Computed values

According to PBEsol, triclinic Ag2Mo2O7 has a bulk modulus B_0 of 58 GPa.
According to SOGGA, Fe2NiZnP (P4/mmm) (remark: not the ground state) has a bulk modulus B_0 of 131 GPa.
At the MACE-MPA-0 (machine-learned potential) level, the manganese ruthenium rhodium germanide MnRuRhGe (F-43m) shows a bulk modulus B_0 of 233 GPa.
According to PET-OMat-S (machine-learned potential), ordered Mg0.25Cd0.75Se0.5Te0.5 (P3m1) has a bulk modulus B_0 of 39 GPa.
At the EAM (force field) level, the Ti-Pd-Cu compound Ti4PdCu (P4/mmm) (remark: doubtful: it relaxed to a cell whose proportions differ from the given one's by over 8%) shows a bulk modulus B_0 of 121 GPa.
According to PBEsol, the beryllium mercury sulfide Be3HgS4 (P-43m) has a bulk modulus B_0 of 86 GPa.
At the MACE-MPA-0 (machine-learned potential) level, the In-Au-Sn-Bi compound InAu2SnBi (C2/m) shows a bulk modulus B_0 of 51 GPa.
At the r²SCAN level, the Ta-V-Mo compound TaV4Mo (Cmmm) shows a bulk modulus B_0 of 205 GPa.
At the r²SCAN level, the barium calcium oxide Ba2CaO3 (P-3m1) shows a bulk modulus B_0 of 84 GPa.
At the r²SCAN level, the Pt-Ag compound PtAg3 (Pm-3m) shows a bulk modulus B_0 of 135 GPa.
At the MACE-MPA-0 (machine-learned potential) level, ordered Mg0.4Hg0.4Zn0.2Te (I-4m2) shows a bulk modulus B_0 of 36 GPa.
According to PET-OMat-S (machine-learned potential), the iron gallium carbide Fe2GaC (P-6m2) has a bulk modulus B_0 of 165 GPa.
According to r²SCAN, the strontium ruthenium oxide SrRu2O6 (P-31m) has a bulk modulus B_0 of 104 GPa.
According to MACE-MPA-0 (machine-learned potential), the magnesium tantalum oxide Mg4Ta2O9 (P3c1) has a bulk modulus B_0 of 153 GPa.
According to r2SCAN+D3(BJ), the bismuth tantalum sulfide BiTaS4 (P2/m) has a bulk modulus B_0 of 36 GPa.
At the MACE-MPA-0 (machine-learned potential) level, the lead bismuth oxide PbBi2O6 (P-31m) shows a bulk modulus B_0 of 66 GPa.
According to r²SCAN, NbMnGa (P63/mmc) (remark: doubtful) has a bulk modulus B_0 of 133 GPa.
At the MACE-MPA-0 (machine-learned potential) level, the Sr-Co-Cu-Zn compound SrCoCuZn (R3m) shows a bulk modulus B_0 of 50 GPa.
At the r²SCAN level, the La-Au-In compound LaAuIn5 (P4/mmm) shows a bulk modulus B_0 of 61 GPa.
At the r²SCAN level, the Zr-Pd-Au-In compound ZrPdAuIn (F-43m) shows a bulk modulus B_0 of 146 GPa.
At the PBEsol level, the potassium iridium oxide KIrO2 (P-3m1) shows a bulk modulus B_0 of 119 GPa.
At the PBEsol level, the Ru-Sn-Pb compound Ru2Sn3Pb (Fmm2) shows a bulk modulus B_0 of 127 GPa.
At the MACE-MPA-0 (machine-learned potential) level, Li2SiWO6 (R-3) (R-3 order with 100% unlike pairs) shows a bulk modulus B_0 of 55 GPa.
According to HSE06, the zinc scandium oxide ZnSc2O (R-3m) has a bulk modulus B_0 of 107 GPa.